When zinc-site mercury in MgPd9Zn2 [P4/mmm] (sublattice concentration 1/8) is calculated with HSE06 hybrid DFT, the D(E) averaged from about 0.4 eV below to about 0.4 eV above EF is 0.637 states/eV per atom.